formula; case; method; remark; result
intact Zn–O bond near the amorphous Al2O3/amorphous InGaZn4O7 interface; 0.1 Å into the amorphous InGaZn4O7 from interface 2, total charge 0, reaction: Zn-O + H2 → Zn-H + H-O; r2SCAN; "one path at one site in one model; not checked against measurements"; "ΔEIS vs. neutral site + H2(g) 0.62 eV; apparent reaction barrier measured from the isolated neutral site and gaseous H2 1.52 eV; formation energy of the final state from the neutral site and gas-phase H2 0.56 eV"
oxygen vacancy near the a-HfO2/a-In2O3 interface; 0.6 Å into the amorphous In2O3 from interface 1, total charge 0, reaction: the O vacancy + H2 → 2 H on its cations; r2SCAN; "one path at one site in one model; not checked against measurements"; "ΔEIS vs. neutral site + H2(g) 0.61 eV; apparent reaction barrier measured from the isolated neutral site and gaseous H2 1.73 eV; formation energy of the final state from the neutral site and gas-phase H2 0.72 eV"
oxygen vacancy near the a-Al2O3/a-InGa3Zn2O8 interface; 0.3 Å into the amorphous InGa3Zn2O8 from interface 1, total charge 0, reaction: the O vacancy + H2 → 2 H on its cations; r2SCAN; "one path at one site in one model; not checked against measurements"; "ΔEIS vs. neutral site + H2(g) 0.38 eV; apparent reaction barrier measured from the isolated neutral site and gaseous H2 1.77 eV"
near-interface oxygen vacancy in a-SiO2/a-InGaZnO4, structural model 2; 1.8 Å into the amorphous SiO2 from interface 1, total charge 0, reaction: Si-Si + H2 → Si-H + H-Si; RPBE; "one path at one site in one model; not checked against measurements"; "ΔEIS vs. neutral site + H2(g) 0.44 eV; apparent reaction barrier measured from the isolated neutral site and gaseous H2 2.16 eV; formation energy of the final state from the neutral site and gas-phase H2 -0.57 eV"